DFT results

amorphous SiO$_{2}$ with 4.1 OH/nm², reaction O-H* + CoCp(CO)2 → O-Co(CO)2* + CpH (CoCp(CO)2 = dicarbonyl(cyclopentadienyl)cobalt) at a full inhibitor layer of (dimethylamino)trimethylsilane (bound by SiMe3(NMe2) + H* → SiC3H9* + C2H7N; 2.8 per nm²), less one molecule per cell,, surface cell area 1.45 nm²
functional: optB88-vdW//r2SCAN+rVV10
remark: not checked against measurements; one patch of a glass that a learned potential made; the slab has a lower form
apparent barrier (transition state vs. separated reactants): 1.34 eV
activation energy from the adsorbed state: 2.18 eV
ΔE$_{TS}$, inhibited minus uninhibited surface, each at its best site: 0.54 eV
final-state energy with products adsorbed, relative to reactants at infinite separation: 0.51 eV
reaction energy from the separated reactants to the separated products: 1.53 eV

clean Ru(0001), (cyclopentadienyl)tris(dimethylamido)hafnium adsorbed on a full inhibitor layer of butyl(dimethylamino)dimethylsilane (bound by SiMe2(nBu)(NMe2) → SiC8H20N* + ½ H2; 1.9 per nm²), less one molecule per cell,, surface cell area 1.57 nm²
functional: transition-state theory on r2SCAN+rVV10
remark: not checked against measurements; with estimated vibrations
Arrhenius activation energy of molecular desorption at 250 °C: 2.07 eV
lg(A/s⁻¹) for desorption of the undissociated molecule, T = 250 °C: 23.9
lg(k$_{des}$/s⁻¹), molecular desorption, T = 150 °C: -0.8
lg(k$_{des}$/s⁻¹), molecular desorption, T = 250 °C: 4.0
lg(k$_{des}$/s⁻¹), molecular desorption, T = 350 °C: 7.1

amorphous HfO$_{2}$ with 6.7 OH/nm², H2O adsorbed on a full inhibitor layer of benzotriazole (bound by benzotriazole + OH* → C6H4N3* + H2O; 4.2 per nm²), surface cell area 1.19 nm²
functional: r2SCAN+rVV10
remark: one patch of a glass that a learned potential made
d(O_ads–Hf_surf), shortest: 2.27 Å
d(H_ads–O_surf), shortest: 1.59 Å
max. Δd/d$_{0}$ of the molecule's O-H bonds on adsorption: 5 %
net Bader charge of the adsorbed molecule: 0.01 e

clean Cu(111), reaction HfCl4 → HfCl3* + Cl* at a full inhibitor layer of phenylphosphonic acid (bound by PhPO3H2 → PC6H6O3* + ½ H2; 4.7 per nm²), less one molecule per cell,, surface cell area 1.48 nm²
functional: r2SCAN+rVV10
remark: the inhibitors move aside, over an unknown barrier
Bader atomic charge of the Cu atom taking part in the reaction, at the transition state: 0.12 e
Bader atomic charge of the Hf atom taking part in the reaction, at the transition state: 2.57 e
Bader atomic charge of the Cl atom taking part in the reaction, at the transition state: -0.58 e

clean Rh(111), reaction [C6H5N]H* + Hf(NMe2)4 → [C6H5N]Hf(NMe2)3* + HNMe2 (Hf(NMe2)4 = tetrakis(dimethylamido)hafnium) at a full inhibitor layer of aniline (bound by aniline → C6H6N* + ½ H2; 3.0 per nm²), at a gas pressure of 10 Pa, in a 0.99 nm² simulation cell
functional: transition-state theory on optB88-vdW//r2SCAN+rVV10
remark: not checked against measurements; its electronic state is in doubt; r2SCAN+rVV10's magnetism here may be an artefact; with estimated vibrations
Arrhenius activation energy for reaction from the adsorbed state (250 °C): 0.52 eV
log10[k(250 °C)/s⁻¹] for the adsorbed precursor state reacting: 3.5
log10 of the reverse rate constant in s⁻¹ at 250 °C: 6.1
Arrhenius activation energy for product desorption into the gas phase at 250 °C: 0.79 eV
base-10 logarithm of the product desorption rate constant in s⁻¹ at 250 °C: 10.7
log10 of the reaction probability per surface collision at 250 °C: -3.9

hydroxylated monoclinic ZrO2(-111), with 4.5 bridging OH per nm², reaction O-H* + Ru(acac)3 → O-Ru(acac)2* + Hacac (Ru(acac)3 = tris(acetylacetonato)ruthenium), 1.33 nm² cell
functional: HSE06-D3(BJ)//r2SCAN+rVV10
remark: not checked against measurements
final-state energy with products adsorbed, relative to reactants at infinite separation: -1.62 eV
reaction energy from the separated reactants to the separated products: 0.14 eV
reaction energy between isolated reactants and isolated products, surface annealed: -1.29 eV
energy cost of desorbing the volatile by-product: 1.76 eV

a-Ta$_{2}$O$_{5}$ (4.7 OH nm⁻²) holding the O-Ru(C$_{5}$H$_{5}$)* left by the reaction of bis(cyclopentadienyl)ruthenium with O-H*, which releases cyclopentadiene, reaction Ru(C5H5)* + H2 → RuH(C5H5)* + H* (with that H on an atom that held the fragment), at a gas pressure of 10 Pa, in a 1.27 nm² simulation cell
functional: transition-state theory on ωB97M-V//r2SCAN+rVV10
remark: not checked against measurements; one patch of a glass that a learned potential made; the slab has a lower form
log10 of the reverse rate constant in s⁻¹ at 250 °C: 6.3

clean W(110), reaction PC8H19O3* → C8H18 + PHO3* at a full inhibitor layer of octylphosphonic acid (bound by OctPO3H2 → PC8H18O3* + ½ H2; 5.4 per nm²), surface cell area 1.48 nm²
functional: optB88-vdW//r2SCAN+rVV10
remark: r2SCAN+rVV10 missed its lab check on layers' densities and losses
activation energy (E$_{act}$): 1.92 eV

amorphous Al$_{2}$O$_{3}$ with 7.2 OH/nm², reaction [C6H5N]H* + InCp → [C6H5N]In* + CpH (InCp = (cyclopentadienyl)indium) at a full inhibitor layer of aniline (bound by aniline + OH* → C6H6N* + H2O; 4.5 per nm²), less one molecule per cell,, at a gas pressure of 10 Pa, in a 1.11 nm² simulation cell
functional: transition-state theory on rev-vdW-DF2//r2SCAN+rVV10
remark: not checked against measurements; one patch of a glass that a learned potential made; the slab has a lower form; with estimated vibrations
log10 of the net rate per site in s⁻¹ at 150 °C, for this reaction in the absence of competing ones: -11.5
log10 of the net rate per site in s⁻¹ at 250 °C, for this reaction in the absence of competing ones: -9.2
log10 of the net rate per site in s⁻¹ at 350 °C, for this reaction in the absence of competing ones: -7.7

bare TiN(100), reaction [C2H5S2]* + MoCl5 → Cl* + [C2H5S2]MoCl4* at a full inhibitor layer of 1,2-ethanedithiol (bound by ethanedithiol → C2H5S2* + ½ H2; 3.4 per nm²), less one molecule per cell,, 1.78 nm² cell, gas at 10 Pa
functional: transition-state theory on rev-vdW-DF2//r2SCAN+rVV10
remark: not checked against measurements; from a constrained structure, not a true saddle; in the adsorbed product the ligand only bridges to the surface; no saddle was found; other bonds change too; the product can fall back, so it assumes a further step that takes 1 s; the reference layer relaxed to a lower form; with estimated vibrations
log10 of the net rate per site in s⁻¹ at 250 °C, for this reaction in the absence of competing ones: 1.4
log10 of the net rate per site in s⁻¹ at 400 °C, for this reaction in the absence of competing ones: 1.1
log10 of the net rate per site in s⁻¹ at 550 °C, for this reaction in the absence of competing ones: 0.9

Si(100)-(2×1), with one H on each dimer atom, carrying the product of Si-H* + MoO2Cl2 → Si-MoO2Cl* + HCl (with one of its O inserted into a bond of the surface), reaction MoOCl(μ-O)* + H2 → MoHCl(OH)(μ-O)*, at a gas pressure of 10 Pa, in a 1.18 nm² simulation cell
functional: transition-state theory on optB88-vdW//r2SCAN+rVV10
remark: not checked against measurements; a barrierless path may exist; a spin crossing wasn't calculated; its electronic state is in doubt; the path runs on past a lower product; the path was followed in a higher electronic state; the precursor's own reaction is doubtful
log10 of the reverse rate constant in s⁻¹ at 250 °C: 3.5

OH-covered wurtzite CoO(0001) (5.7 bridging OH/nm²) as a model for the native oxide on Co, full inhibitor layer of bis(dimethylamino)dimethylsilane (bound by SiMe2(NMe2)2 + H* → SiC4H12N* + C2H7N), 1.40 nm² supercell, coverage of 2.8 molecules/nm²
functional: r2SCAN+rVV10
remark: this form may be reached only by further steps
⟨d(Si–O)⟩ for bonds to the surface: 1.62 Å
mean Bader (QTAIM) charge of a molecule's largest adsorbed fragment: 0.80 e
μ$_{cell}$(inhibited) − μ$_{cell}$(uninhibited), positive for the positive end outward: 0.76 e Å